First-principles data

| Compound | System | Method | Remark | Result |
|---|---|---|---|---|
| amorphous In-Zn oxide (In:Zn = 1:5) | Zn atom (with a share of the trapped electrons; neighbours O at 1.98, 1.99 and 2.00 Å; nearest metal In at 2.60 Å; 2.25 Å from the defect) at interstitial H (charge -1; as a hydroxyl; nearest metals Zn at 2.3 Å, Zn at 2.3 Å, Zn at 2.6 Å, Zn at 2.7 Å and Zn at 2.9 Å) | LAK ΔSCF on r²SCAN geometries | not checked against measurements; a learned potential made the glass; it may ionize in a larger cell; metals trap two of the electrons, and in HSE06 such forms are almost never as stable as charge +1; without the cell's charged background, about 0.2 eV higher per unit of positive charge | ΔBE(Zn 2p) relative to the Zn mean in the defect-free film -0.33 eV |
| amorphous InGaZnO4 generated with a cooling rate of 3 K/ps | Zn atom (neighbours O at 1.87, 1.92, 1.98 and 2.04 Å; nearest metal Zn at 3.11 Å), quenched, defect-free, sample ID 5 | r²SCAN ΔSCF | not checked against measurements; a learned potential made the glass | ΔBE(Zn 2p) relative to the Zn mean in the defect-free film -0.59 eV |
| amorphous indium zinc oxide with an atomic In:Zn ratio of 1:2 | Zn atom (neighbours O at 1.95, 2.00, 2.04 and 2.10 Å; nearest metal Zn at 2.79 Å; 2.59 Å from the defect) at interstitial H (charge +1; as a hydroxyl; nearest metals Zn at 2.4 Å, Zn at 2.6 Å, Zn at 2.6 Å, Zn at 2.6 Å and Zn at 2.7 Å) | LAK ΔSCF on r²SCAN geometries | not checked against measurements; a learned potential made the glass; the structure isn't a minimum in HSE06; without the cell's charged background, about 0.2 eV higher per unit of positive charge | ΔBE(Zn 2p) relative to the Zn mean in the defect-free film 0.50 eV |
| amorphous In-Ga-Zn oxide (In:Ga:Zn = 4:2:3) | Zn atom (neighbours O at 1.89, 1.97, 2.04 and 2.11 Å; nearest metal Ga at 2.84 Å), defect-free, quenched sample 5 | HSE06 ΔSCF on r²SCAN geometries | not checked against measurements; a learned potential made the glass | ΔBE(Zn 2p) relative to the Zn mean in the defect-free film 0.75 eV |
| amorphous InGaZn4O7 capped with amorphous Al2O3 | Zn atom (bonded to 1 H at 1.70 Å and 3 O at 1.94 to 2.12 Å; bonded to the added H; 0.4 Å into the amorphous InGaZn4O7 from the interface) at an O vacancy with added 2 H (charge +2; 1.2 Å into the amorphous Al2O3 from the interface) in a stack | r²SCAN ΔSCF on HSE06 geometries | atoms' shifts narrowly missed their lab check; one small model of the interface; includes a wider rearrangement of the stack | Zn 2p chemical shift relative to the same atom in the absence of the defect 0.89 eV |
| amorphous In-Ga-Zn-O (In:Ga:Zn = 2:1:3) | Zn atom (with a share of the trapped electrons; neighbours O at 1.87, 2.19 and 2.22 Å; nearest metal In at 2.46 Å; 2.41 Å from the defect) at an O vacancy holding one H (charge -1; as H on metal; the missing O was bonded to 1 In, 1 Ga and 2 Zn; nearest metals In at 1.9 Å, Ga at 1.9 Å, Zn at 2.4 Å, Zn at 2.4 Å and Zn at 3.4 Å) | LAK ΔSCF on r²SCAN geometries | not checked against measurements; a learned potential made the glass; it may ionize in a larger cell; metals trap two of the electrons, and in HSE06 such forms are almost never as stable as charge +1; without the cell's charged background, about 0.2 eV higher per unit of positive charge | ΔBE(Zn 2p) relative to the Zn mean in the defect-free film 0.51 eV |
| amorphous In-Ga-Zn-O (In:Ga:Zn = 3:1:2) | Zn atom (neighbours O at 1.89, 1.99, 2.02 and 2.06 Å; nearest metal Zn at 2.90 Å), quenched, defect-free, sample ID 1 | LAK ΔSCF on r²SCAN geometries | not checked against measurements; a learned potential made the glass | ΔBE(Zn 2p) relative to the Zn mean in the defect-free film 0.18 eV |
| amorphous In-Ga-Zn-O (In:Ga:Zn = 2:2:1) | Zn atom (with a share of the trapped electrons; neighbours O at 2.02, 2.09 and 2.22 Å; nearest metal Zn at 2.50 Å; 5.04 Å from the defect) at interstitial H (charge -1; as a hydroxyl; nearest metals Ga at 2.4 Å, Zn at 2.6 Å, Zn at 2.6 Å, In at 2.8 Å and Ga at 2.9 Å) | LAK ΔSCF on r²SCAN geometries | not checked against measurements; a learned potential made the glass; it may ionize in a larger cell; metals trap two of the electrons, and in HSE06 such forms are almost never as stable as charge +1; without the cell's charged background, about 0.2 eV higher per unit of positive charge | ΔBE(Zn 2p) relative to the Zn mean in the defect-free film -0.28 eV |
| amorphous Ga-Zn oxide (Ga:Zn = 1:5) | nearest metal to an H on metal at an O vacancy holding one H (charge -1; with two electrons trapped on metals) | r²SCAN ΔSCF | not checked against measurements; a learned potential made the glass; without the cell's charged background, about 0.2 eV higher per unit of positive charge; some sites may ionize in a larger cell; most sites are probably less stable than at charge +1 | ΔEB(Zn 2p) relative to the Zn average in the defect-free film (mean of 5 sites where the atom is Zn) 0.08 eV; Zn 2p BE shift vs. the defect-free film's Zn mean (lowest of 5 Zn sites) -0.25 eV; Zn 2p core-level shift (CLS) from the mean Zn 2p BE of the defect-free film, maximum across the 5 sites that are Zn 0.46 eV |
| amorphous indium zinc oxide with an atomic In:Zn ratio of 2:1 | Zn atom (with a share of the trapped electrons; neighbours O at 1.90, 1.94 and 2.19 Å; nearest metal In at 2.72 Å; 1.76 Å from the defect) at an O vacancy holding one H (charge -1; as H on metal; the missing O was bonded to 3 In and 1 Zn; nearest metals Zn at 1.8 Å, In at 1.8 Å, In at 2.2 Å, Zn at 2.9 Å and In at 3.2 Å) | HSE06 ΔSCF on r²SCAN geometries | not checked against measurements; a learned potential made the glass; it may ionize in a larger cell; metals trap two of the electrons, and in HSE06 such forms are almost never as stable as charge +1; without the cell's charged background, about 0.2 eV higher per unit of positive charge | ΔBE(Zn 2p) relative to the Zn mean in the defect-free film -0.04 eV |
| amorphous Ga-Zn oxide (Ga:Zn = 1:1) | Zn atom (with a share of the trapped electrons; neighbours O at 2.00, 2.09 and 2.10 Å; nearest metal Zn at 2.50 Å; 4.71 Å from the defect) at interstitial H (charge -1; as a hydroxyl; nearest metals Ga at 2.3 Å, Zn at 2.5 Å, Zn at 2.8 Å, Zn at 2.9 Å and Zn at 3.0 Å) | HSE06 ΔSCF on r²SCAN geometries | not checked against measurements; a learned potential made the glass; metals trap two of the electrons, and in HSE06 such forms are almost never as stable as charge +1; includes a lasting rearrangement of the glass; without the cell's charged background, about 0.2 eV higher per unit of positive charge | ΔBE(Zn 2p) relative to the Zn mean in the defect-free film 0.08 eV |
| amorphous indium zinc oxide with an atomic In:Zn ratio of 1:1 | Zn atom (neighbours O at 1.98, 1.98, 2.00 and 2.04 Å; nearest metal Zn at 2.85 Å), quenched, defect-free, sample ID 3 | r²SCAN ΔSCF | not checked against measurements; a learned potential made the glass | ΔBE(Zn 2p) relative to the Zn mean in the defect-free film -0.03 eV |
| amorphous In-Ga-Zn oxide (In:Ga:Zn = 1:3:2) | Zn atom (neighbours O at 1.87, 1.96, 2.05 and 2.08 Å; nearest metal Ga at 2.79 Å; 2.65 Å from the defect) at interstitial H (charge +1; as a hydroxyl; nearest metals Ga at 2.5 Å, Zn at 2.6 Å, Zn at 2.6 Å, Zn at 2.7 Å and Zn at 2.7 Å) | r²SCAN ΔSCF | not checked against measurements; a learned potential made the glass; without the cell's charged background, about 0.2 eV higher per unit of positive charge | ΔBE(Zn 2p) relative to the Zn mean in the defect-free film 0.32 eV |
| amorphous In-Ga-Zn-O (In:Ga:Zn = 1:1:4) | Zn atom (with a share of the trapped electrons; neighbours O at 2.04, 2.11, 2.29 and 2.44 Å; nearest metal Ga at 2.44 Å; 5.19 Å from the defect) at an O vacancy holding one H (charge -1; as H on metal; the missing O was bonded to 2 Ga and 1 Zn; nearest metals Ga at 1.8 Å, Zn at 1.9 Å, Ga at 2.7 Å, Ga at 3.1 Å and Ga at 3.4 Å) | r²SCAN ΔSCF | not checked against measurements; a learned potential made the glass; it may ionize in a larger cell; metals trap two of the electrons, and in HSE06 such forms are almost never as stable as charge +1; without the cell's charged background, about 0.2 eV higher per unit of positive charge | ΔBE(Zn 2p) relative to the Zn mean in the defect-free film -0.28 eV |
| amorphous In-Ga-Zn-O (In:Ga:Zn = 1:1:2) | Zn atom (neighbours O at 1.87, 1.87 and 2.07 Å; H at 1.81 Å; nearest metal In at 2.93 Å; 1.81 Å from the defect) at an O vacancy holding one H (charge +1; as H on metal; the missing O was bonded to 3 In and 1 Zn; nearest metals Zn at 1.9 Å, In at 2.2 Å, In at 2.3 Å, In at 2.7 Å and Zn at 3.6 Å) | r²SCAN ΔSCF | not checked against measurements; a learned potential made the glass; includes a lasting rearrangement of the glass; without the cell's charged background, about 0.2 eV higher per unit of positive charge | ΔBE(Zn 2p) relative to the Zn mean in the defect-free film 0.55 eV |
| amorphous indium zinc oxide with an atomic In:Zn ratio of 1:3 | Zn atom (with a share of the trapped electrons; neighbours O at 1.96, 2.00 and 2.15 Å; nearest metal Zn at 2.60 Å; 1.76 Å from the defect) at an O vacancy holding one H (charge -1; as H on metal; the missing O was bonded to 1 In and 3 Zn; nearest metals Zn at 1.5 Å, Zn at 1.8 Å, In at 2.0 Å, Zn at 2.5 Å and Zn at 3.1 Å) | r²SCAN ΔSCF | not checked against measurements; a learned potential made the glass; it may ionize in a larger cell; metals trap two of the electrons, and in HSE06 such forms are almost never as stable as charge +1; without the cell's charged background, about 0.2 eV higher per unit of positive charge | ΔBE(Zn 2p) relative to the Zn mean in the defect-free film 0.19 eV |
| zincite (ZnO) | Na-on-Zn substitution (Na_Zn), charge -1, atom: Zn with 4 O at 1.91 to 1.99 Å, 3.2 Å from the defect | PBEsol ΔSCF on r²SCAN geometries | such values missed their lab check, which had only other elements | Zn 2p BE shift vs. pristine crystal -0.50 eV |
| amorphous In-Ga-Zn-O (In:Ga:Zn = 1:3:6) | Zn atom (neighbours O at 1.97, 2.08 and 2.09 Å; H at 1.56 Å; nearest metal Ga at 2.97 Å; 1.56 Å from the defect) at interstitial H (charge -1; as H on metal; nearest metals Zn at 1.6 Å, Ga at 2.4 Å, Zn at 2.8 Å, Zn at 2.9 Å and Zn at 3.0 Å) | LAK ΔSCF on r²SCAN geometries | not checked against measurements; a learned potential made the glass; usually not the lowest form at this charge; without the cell's charged background, about 0.2 eV higher per unit of positive charge | ΔBE(Zn 2p) relative to the Zn mean in the defect-free film 0.00 eV |